{"formula": "AlHfZr4", "sg": "Amm2, no. 38", "xc": "PET-OMAD-S (machine-learned potential)", "formation energy per atom [eV atom⁻¹]": -0.15}
{"formula": "Cr9Mo4", "sg": "R-3m, no. 166", "xc": "PBEsol", "electronic density of states near the Fermi level (within about 0.4 eV) [states/eV per atom]": 1.187}